Within r2SCAN+rVV10, BaSbO2(OH)3 (P-1, No. 2) is found to have a volume per atom of 11 Å^3/atom.
wurtz-stannite Cu2MnSiSe4 was studied in DFT-r2SCAN, where its E_form equals -0.5 eV atom⁻¹.